{"compound": "SrF2 bulk", "space_group": "Fm-3m", "system": "etch reaction SrF2(s) + Hacnac(g) → SrF(acnac)(g) + HF(g) (acnac = 4-iminopent-2-en-2-olate)", "method": "HSE06-D3(BJ)//r2SCAN+rVV10", "remark": "only r2SCAN+rVV10 has a lab check's verdict", "net reaction energy per atom removed [eV]": 4.48}